formula & symmetry & case & method & remark & result \\
\hline
TaCu$_{5}$ & Cmmm, No. 65 & - & GGA-PBEsol & - & B$_{0}$ 177 GPa \\
Nb$_{2}$CrCu & Fm$\bar{3}$m, No. 225 & - & r²SCAN & without LO-TO splitting & highest Γ-point phonon frequency 248 cm-1 \\
Ca$_{3}$STe$_{2}$ & I4/mmm, No. 139 & - & PET-MAD-S 1.6 (machine-learned potential) & - & enthalpy of formation -2.1 eV per atom \\
BaPtSe & P6$_{3}$/mmc, No. 194 & - & HSE & - & calculated bandgap 0.0 eV \\
Ag$_{5}$Pd & R32, No. 155 & - & r²SCAN & - & density of states N(E) averaged over approximately E$_{F}$ ± 0.2 eV 0.267 states/eV per atom \\
CdMgZnTe$_{3}$ & Cc, No. 9 & - & r²SCAN & - & enthalpy of formation -0.7 eV per atom \\
Ga$_{5}$Al$_{2}$P$_{3}$Sb$_{4}$ & R3m, No. 160 & at 1.5 GPa & r²SCAN & - & lattice parameter a 4.110 Å; cell length c 70.57 Å; ρ$_{calc}$ 4.740 g cm⁻³; average nearest-neighbor distance ⟨d$_{NN}$⟩ 2.463 Å; min. Al–1NN distance 2.353 Å; largest Al–ligand distance in the first coordination shell 2.580 Å \\
CsRbK$_{4}$Te$_{2}$H$_{2}$ & I4/mmm, No. 139 & - & PET-MAD-S 1.6 (machine-learned potential) & doubtful: the cell and its end members may not have kept one structure & mixing enthalpy with respect to P4/mmm RbK$_{2}$TeH and P4/mmm CsK$_{2}$TeH -0.463 meV/atom \\
BiSb$_{3}$S$_{4}$TeSe & Cm, No. 8 & - & GW (G₀W₀@r²SCAN) & - & calculated bandgap 0.9 eV \\
Zn$_{2}$STe & P$\bar{4}$m2, No. 115 & - & PET-OMat-S (machine-learned potential) & - & frequency of the lowest Γ-point optical mode (negative values denote imaginary frequencies) 62.82 cm-1 \\
NaAgPtF$_{6}$ & P312, No. 149 & - & GGA-PBEsol & - & orientationally averaged electronic relative permittivity ε$_{r}$,∞ 2.698; directionally averaged long-wavelength refractive index 1.642; n$_{e}$ − n$_{o}$ -0.195 \\
CsAuZnTeSe & C2/m, No. 12 & - & DFT-LDA & doubtful: it includes the strain energy of another functional's geometry & enthalpy of formation -0.6 eV per atom \\